{"formula": "Sn2Ge2STe3", "sg": "Pm, #6", "xc": "HSE06 hybrid DFT", "calculated widest band gap in the vicinity of the Fermi level [eV]": 0.845, "calculated E_LUMO − E_HOMO [eV]": 0.845}
{"formula": "GeBi2S2Te2", "sg": "R3m", "case": "sheet, 1 layer", "xc": "HSE06 hybrid DFT", "calculated band gap E_g [eV]": 1.2}
{"formula": "MoWS2Te2", "sg": "Pm, #6", "xc": "r²SCAN+D3(BJ)", "V/N [Å³/atom]": 21}
{"formula": "Al2Sr3As4", "sg": "C2/c, #15", "case": "gallium on the aluminum site (GaAl), 1 out of 8", "xc": "HSE06 hybrid DFT", "calculated widest band gap in the vicinity of the Fermi level [eV]": 1.780, "calculated E_LUMO − E_HOMO [eV]": 1.780}
{"formula": "BaPd2Al", "sg": "R-3m", "case": "Zn substituting for Al, 1 in 8", "xc": "r2SCAN meta-GGA", "ΔE_sub [eV]": 0.6}
{"formula": "α-titanium", "case": "arsenic substitutional (AsTi), 1 out of 36", "xc": "DFT (PBEsol)", "DOS near E_F (about ±0.4 eV) [states/eV per atom]": 1.257}
{"formula": "Mg2PdSn2", "sg": "I41/amd", "case": "(001) surface, 9.8 Å film", "xc": "vdW-DF2", "remark": "doubtful", "DOS near E_F (about ±0.2 eV) [states/eV per atom]": 0.461}
{"formula": "anti-ThCr2Si2-type BiLa2O2", "case": "strontium on the bismuth site (SrBi), 1 out of 5", "xc": "AM05", "DOS near E_F (about ±0.4 eV) [states/eV per atom]": 0.093}
{"formula": "PtMoTi3", "sg": "Cmcm, #63", "xc": "r²SCAN+SOC", "remark": "doubtful: it includes the strain energy of another functional's geometry", "E_f [eV per atom]": -0.6}
{"formula": "ZnGeO3", "sg": "Pnma", "case": "Ga substituting for Ge, 1 in 8", "xc": "DFT (PBEsol)", "remark": "doubtful: the moment doesn't fit the electron count, so bands are partly filled on this k-mesh", "total spin magnetic moment of the cell [μ_B]": 0.786, "max. atomic spin moment m_s [μ_B]": 0.046}
{"formula": "Ni3Pd2Co2", "sg": "Imm2, #44", "xc": "EAM (force field)", "V/N [Å³/atom]": 12}
{"formula": "Ba3HfFe2O9", "sg": "P-3m1", "xc": "HSE06 hybrid DFT", "max. atomic spin moment m_s [μ_B]": 3.766}
{"formula": "Al3CuCo2", "sg": "P4/mmm, #123", "case": "(110) surface, film thickness 4.0 Å", "xc": "DFT (PBEsol)", "γ_surf [J m-2]": 2.1}
{"formula": "MoReS4", "sg": "Pc", "xc": "OFR2", "DOS near E_F (about ±0.4 eV) [states/eV per atom]": 0.486}
{"formula": "OsCl4 (osmium tetrachloride)", "sg": "Cmmm, #65", "case": "neutral chlorine vacancy defect (VCl) (1-fold site), 30-atom supercell, Os-rich conditions", "xc": "HSE06+D3(BJ)", "remark": "doubtful: it includes the strain energy of another functional's geometry", "E_f [eV]": 1.5}
{"formula": "CuNa2F4", "sg": "P2_1/c, #14", "case": "(010) surface, film thickness 9.2 Å", "xc": "DFT-LDA", "valence band maximum below the vacuum level [eV]": 5.5}
{"formula": "Y2ScInN", "sg": "P4/mmm", "xc": "r2SCAN meta-GGA", "remark": "doubtful: the cell and its end members may not have kept one structure", "Sc3InN–Y3InN mixing energy (Pm-3m endmembers as reference) [meV per atom]": 21.27}
{"formula": "HfNbMn2", "sg": "P4/mmm", "xc": "r2SCAN meta-GGA", "E_f [eV per atom]": 0.0}
{"formula": "OsCrTlO6", "sg": "P312, #149", "case": "(11-20) surface, film thickness 7.6 Å", "xc": "HISS", "magnetic moment per atom [μB/atom]": 0.1}
{"formula": "Cu2ZnI4", "sg": "P-42m", "case": "neutral Cu interstitial, 28-atom cell", "xc": "r2SCAN meta-GGA", "maximum host-atom displacement Δr_max [Å]": 0.351}
{"formula": "TaN", "sg": "P-62m", "case": "Ir substituting for Ta (6-fold site), 1 in 18", "xc": "r2SCAN meta-GGA", "DOS near E_F (about ±0.4 eV) [states/eV per atom]": 0.133}
{"formula": "NiIr8", "sg": "I4/mmm, #139", "xc": "HSE06 hybrid DFT", "calculated band gap E_g [eV]": 0.0}
{"formula": "Ru2Cl5I", "sg": "Amm2, #38", "case": "platinum on the ruthenium site (PtRu), 1 out of 8", "xc": "r2SCAN meta-GGA", "DOS near E_F (about ±0.4 eV) [states/eV per atom]": 0.571}
{"formula": "Al2CuAsSe2", "sg": "F222, #22", "xc": "r2SCAN meta-GGA", "V/N [Å³/atom]": 22}